{"compound": "tetragonal zirconium sulfide (Zr₉S₂)", "space_group": "I4₁/amd, no. 141", "method": "DFT (r2SCAN)", "mass density [g cm⁻³]": 6.35, "decomposition energy (negative if stable) [meV per atom]": -6, "cohesive energy Ec [eV atom⁻¹]": 5.88, "electronic DOS g(EF) [per eV per atom]": 0.93}
{"compound": "Ti3P-type Nb₃Si", "system": "(210)-oriented surface", "method": "r2SCAN+rVV10", "workfunction [eV]": 4.04}